DFT results

We ran DFT-r2SCAN on a pair of nitrogen interstitials in Co (cobalt) (Fm-3m, cubic) (108-site cell, pair separation 4.96 Å, no common host neighbours, 6 Co neighbours per N) and found that its change in the relaxation volume on pairing is -0.6 Å³, its largest displacement of a host atom is 0.12 Å, its Bader charge of N is -1.21 e and its shortest N-Co distance is 1.86 Å.
We ran HISS on near-interfacial H_i defect in an a-La₂O₃/a-SiO₂ stack (depth of 5.3 Å in amorphous La₂O₃ from interface 2, 1 O neighbor(s) in charge state +1, 3 La neighbor(s) in charge state -1, EF = E_VBM of a-La₂O₃, referenced to molecular H₂) (remark: one site in one model; not converged with the cell's size; not checked against measurements) and found that its formation energy (charge -1) is 3.67 eV.
We ran DFT-HSE06 on W_Hf-Hᵢ in monoclinic hafnium oxide (P2₁/c, monoclinic) (charge +1, spin 1, about C1 symmetry, nucleus: Hf with 7 O at 2.04 to 2.25 Å, 3.36 Å from the atom with the most spin, the lower in isotropic coupling's size of 2 such) and found that its net spin on the atom (in its Voronoi cell) is 0.003 electrons and its net d spin on the atom (in its PAW sphere) is 0.002 electrons.
When one Ne atom on free-standing monolayer 1H-MoS2 with a vacancy of one Mo and three of its S neighbours (cut from the upper face) (in its physisorption well on the way out below) is calculated with HSE06-D3(BJ) on r²SCAN+rVV10 geometries (remark: the defect has reconstructed, with an atom moved to another site), the calculated gap between the filled and empty levels at Γ (in a periodic sheet of 77 atoms) is 1.44 eV.
We ran RPBE on r²SCAN geometries on vacancy-assisted K migration in V₂N (divanadium nitride) (P-31m, trigonal) (occupying the V lattice site, associated with a missing V atom) (remark: not checked against measurements; activation energies built on it missed their lab check) and found that its migration barrier (within the (001) plane) is 4.36 eV, its upper bound on the migration barrier (in all three dimensions) is 4.47 eV and its top of the highest hop in which the guest moves (above the lowest guest-vacancy pair) is 4.32 eV.
When Ca on Nb's site in NbB2 (P6/mmm) is calculated with RPBE on r²SCAN geometries (remark: not checked against measurements), the solution energy (against bulk Ca and bulk Nb) is 1.20 eV.
When an N dangling bond (backed by two Si and one Ga) with S in place of the N near the interface of Si3N4 on the polar faces of GaN (1.3 Å into the amorphous Si3N4 from interface 1, the Ga face, (0001), of GaN against Si3N4) is calculated with DFT-HSE06 (remark: one site in one model; not checked against measurements), the passivation reaction energy (negative if exothermic) exchanging atoms with orthorhombic S8 and N2 molecules (Fermi level at mid-gap of GaN) is -0.70 eV.
When an ordered monolayer of the thiol C11H22S (R-SH → RS* + ½ H2, R = undec-10-enyl) on bare Ni(111) (3.85 molecules per nm², 1 per cell) is calculated with BEEF-vdW on rev-vdW-DF2 geometries (remark: not checked against measurements), the reaction energy per molecule (from the uncoated surface and the gas, negative if favourable) is -1.65 eV and the work function of the uncoated surface is 5.28 eV.
When C at a vacancy of Pd near Pd on Al's site in Al₃Pd₂ (P-3m1, trigonal) (one Al(2d) atom replaced) is calculated with DFT-r2SCAN, the relaxation volume (180-site supercell) is -5.2 Å³, the distance from the defect atom to the nearest Al atom is 1.94 Å and the Bader charge of the C defect atom is -2.58 e.
When P on Si's site with added H near the interface of pseudomorphic Si0.5Ge0.5 on Si(001) (3.4 Å from interface 1 on the Si side) is calculated with DFT-HSE06 (remark: one site in one model; not checked against measurements), the binding energy (positive if bound) relative to a free H atom (charge +1 before and after) is 0.62 eV.
When In_Ga-V_Ga in beta-gallium oxide (charge -2, spin 1/2, on the Ga site with 4 O at a mean 1.84 Å and the Ga site with 6 O at a mean 2.00 Å, about Cs symmetry, nucleus: Ga with 6 O at 1.91 to 2.11 Å, 1.97 Å from the atom with the most spin, mean of 2 alike) is calculated with DD-PBE0 on HSE06 geometries, the quadrupole coupling eQVzz/h of ⁶⁹Ga is 12.1 MHz and the net spin on the atom (in its Voronoi cell) is -0.007 electrons.
When the etch step (*Ge)SiCl3 + *Si-Cl → *Ge-*Si + SiCl4(g), where the two that stay were already bonded before the step (SiCl4 leaving, with a neighbour's Cl; once the site has reacted with 2 Cl2; Ge in place of two of the site's Si neighbours) on (2×1) Si(100) with Cl on every dimer atom, one each (in-plane supercell area: 1.18 nm2) is calculated with r²SCAN+rVV10 (remark: this method missed its lab check on desorption; includes the strain of a crowded layer), the reaction energy (to the separated products) is -0.81 eV.
When a surface O atom (bonded to 3 Zn, and to Hf of the adsorbate; 1.6 Å below the adsorbate-free surface's top heavy atom) beside the adsorbed product of the step Hf(NMe2)3* → Hf(NMe2)2* + NMe2* (earlier: Hf(NMe2)4 dissociates at its bond to NMe2) on clean amorphous InGaZnO₄ surface (adsorption density 0.86 nm⁻²) is calculated with r²SCAN ΔSCF on r²SCAN+rVV10 geometries (remark: its lab check passed, but had no case like this; one small patch, and a learned potential made the glass; the product may have lower forms), the core-level O 1s binding energy (from the vacuum level of the adsorbate-free surface, calibrated to one measured line) is 535.92 eV, the core-level O 1s binding-energy shift (relative to the substrate's own line) is -0.12 eV, the initial-state part of the O 1s shift (relative to the substrate's own line) is -0.08 eV and the final-state (screening) part of the O 1s shift (relative to the substrate's own line) is -0.04 eV.
We ran DFT-HSE06 on carbon substituting for oxygen together with added hydrogen near the amorphous HfO₂/amorphous InGaZnO₄ interface (0.9 Å deep in a-InGaZnO₄, measured from interface 1) (remark: one site in one model; includes a wider rearrangement of the stack; not checked against measurements) and found that its binding energy (positive if bound) relative to a free H atom (charge +2 before and after) is 0.92 eV, its binding energy (positive if bound) relative to a free H atom (charge +1 before and after) is 2.51 eV, its binding energy (positive if bound) relative to a free H atom (charge 0 before and after) is 1.71 eV and its binding energy (positive if bound) relative to a free H atom (charge -1 before and after) is 4.24 eV.
We ran PBEsol (partly with r²SCAN force constants) + T-matrix and Boltzmann transport on La_C in 4H-silicon carbide (P6₃mc, hexagonal) (4H, h-site C, charge +2, 1 unpaired electron, off-site relaxation of La, defect density 1e20 cm⁻³, without scattering by free carriers) (remark: the same calculation in r2SCAN missed its lab check on dopants that give free carriers; the defect's scattering is probably a little low; leaves out scattering by the defect's spin or reorientation; from a small supercell, whose images affect the defect strongly; sensitive to a small gap between the defect's levels) and found that its mean phonon-defect scattering rate (2 THz) is 14 ns⁻¹, its mean phonon-defect scattering rate (3 THz) is 370 ns⁻¹, its mean phonon-defect scattering rate (4 THz) is 150 ns⁻¹, its mean phonon-defect scattering rate (6 THz) is 100 ns⁻¹, its mean phonon-defect scattering rate (8 THz) is 200 ns⁻¹ and its mean phonon-defect scattering rate (12 THz) is 200 ns⁻¹.
We ran r²SCAN+rVV10 on HBr-adsorbed anatase TiO₂(001) (5.5 HBr/nm², initially bare) (in-plane supercell area: 1.28 nm2) (remark: a rebuilt layer, which a real surface needn't reach; the starting surface has a lower form) and found that its number of broken back bonds in the cell is 2.
When an O atom (bonded to 4 Ga; 2.51 Å from the defect) at an O vacancy with two H 4.2 and 7.2 Å away (charge +2; as one H on metal and a hydroxyl; the missing O was bonded to 3 Ga; the metals nearest to the vacant site are Ga at 1.9 Å, Ga at 2.2 Å, Ga at 2.3 Å, Ga at 3.0 Å and Ga at 3.0 Å) in a-In-Ga-O (cation ratio In:Ga = 1:5) is calculated with DFT-r2SCAN (remark: not checked against measurements; a learned potential made the glass; without the cell's charged background, about 0.2 eV higher per unit of positive charge; with the core hole its sign may differ), the initial-state O 1s binding-energy shift (relative to its element's mean in the defect-free film) is 0.27 eV and the initial-state O 1s binding-energy shift (relative to the same atom without the defect) is 0.33 eV.
When a Si atom (in Cl5Si2; bonded to 3 Cl and Si) of the adsorbed product of the step Ge-H* + Si2Cl6 → Ge-Si(SiCl3)Cl2* + HCl (SiCl3 = trichlorosilyl) on H-covered Ge(100)-p(2×1) with all dimers doubly occupied (one H per dimer Ge) (adsorption density 0.78 nm⁻²) is calculated with r²SCAN ΔSCF on r²SCAN+rVV10 geometries (remark: not checked against measurements; the product may have lower forms), the core-level Si 2p3/2 binding-energy shift (relative to Si bonded to 3 Cl and Si in gaseous Si2Cl6) is -1.76 eV, the initial-state part of the Si 2p3/2 shift (relative to Si bonded to 3 Cl and Si in gaseous Si2Cl6) is -0.35 eV and the final-state (screening) part of the Si 2p3/2 shift (relative to Si bonded to 3 Cl and Si in gaseous Si2Cl6) is -1.41 eV.
We ran DFT-r2SCAN on an ordered alloy with Te substituting for 1 of 8 N atoms in AlN (aluminum nitride) (P6₃mc, hexagonal) (wurtzite, charge-neutral Al₈N₇Te supercell, space group P3m1, uniaxial tension along [0001], other stress components relaxed) (remark: the structure may change to another form before the highest stress) and found that its magnetic moment (per 16-atom cell, at 19.6% tensile strain) is 1 μB, its magnetic moment (per 16-atom cell, at 20% tensile strain) is 1 μB, its magnetic moment (per 16-atom cell, at 20.6% tensile strain) is 1 μB, its magnetic moment (per 16-atom cell, at 21.2% tensile strain) is 1 μB and its magnetic moment (per 16-atom cell, at 22.5% tensile strain) is 1 μB.
When SiH4 adsorbed on Si-terminated MnP-type RhSi(011) (axes b < a < c) precovered with 15.2 Si per nm² (1.58 nm² cell) is calculated with RPBE//rev-vdW-DF2 (remark: the same calculation in rev-vdW-DF2 missed its lab check on clean surfaces), the adsorption energy (negative if bound) is 0.16 eV.
We ran r²SCAN ΔSCF on r²SCAN+rVV10 geometries on an F atom (bonded to Si of the surface) of adsorbed atomic F on amorphous SiO₂ surface at a coverage of 4.1 OH per nm² (adsorption density 0.69 nm⁻²) (remark: not checked against measurements; one small patch, and a learned potential made the glass; the surface is metastable, as it has a lower form; a bond of the surface opens) and found that its core-level F 1s binding-energy shift (relative to F bonded to H in gaseous HF) is -1.31 eV, its initial-state part of the F 1s shift (relative to F bonded to H in gaseous HF) is 0.82 eV and its final-state (screening) part of the F 1s shift (relative to F bonded to H in gaseous HF) is -2.13 eV.
When vacancy-assisted La migration in CoSi₂ (cobalt disilicide) (Fm-3m, cubic) (Si sublattice, paired with V_Si, rich limits at the elemental references or the onset of spontaneous vacancy formation, other compounds not considered) is calculated with PBEsol on r²SCAN geometries (remark: the same calculation in r2SCAN missed its lab check; a structure wasn't relaxed in its final electronic state; an upper bound; diffusion in real samples may be far faster), the activation energy of diffusion with equilibrium vacancies (Co-rich) is 1.32 eV and the activation energy of diffusion with equilibrium vacancies (Si-rich) is 2.19 eV.
When niobium incorporated at one Al lattice site 2.3 Å beneath the Al-terminated (001) surface of CuAl₂ (θ) is calculated with rev-vdW-DF2 (remark: this method missed its lab check on pure metals), the substitution energy (Nb taken from solid Nb, Al returned to solid Al) is 0.47 eV and the segregation energy (from the like site 4.7 Å deep, negative if this site is favored) is 0.22 eV.
When an In atom (bonded to 6 O; 2.61 Å from the defect) at two interstitial H from a split H2 (charge 0; as one H on metal and a hydroxyl; the metals nearest to either H are In at 1.7 Å, Zn at 2.5 Å, Ga at 2.6 Å, In at 2.6 Å and Ga at 3.0 Å) in amorphous InGaZnO_x (In/Ga/Zn molar ratio 2/1/1) is calculated with HSE06 on r²SCAN geometries (remark: such values missed their lab check, which had only other elements; a learned potential made the glass; the structure isn't a minimum in HSE06; the sign means little, as η is near 1), the quadrupole coupling C_Q of ¹¹⁵In is 87 MHz.